Task: estimate the GGA-PBE result for BaMnVF6 [F-43m].
Answer: largest site-resolved magnetic moment 4.09 μ_B, magnetisation μ0M 0.16 T and E(lowest non-FM order) − E(FM) -40.9 meV per magnetic atom

Q: What does GGA-PBE give for AcCdTl [P6_3mc]?
A: The mean atomic volume is 31.4 Å3/atom.

Task: estimate the r²SCAN result for Cu2HfTe3 [C2/m].
Answer: magnetization M 0.00 μB/atom

Task: estimate the r²SCAN result for Nb4MoFeB2 [I4/mcm].
Answer: mean atomic volume 13.8 Å3/atom